r2SCAN predicts that InGaS2 (I222) has a calculated smallest direct gap of 0.350 eV.